Computed values

- Hf3 S2 Se2 Te2 in P3m1, trigonal: LDA electronic density of states near the Fermi level (within about 0.2 eV) 0.238 states/eV per atom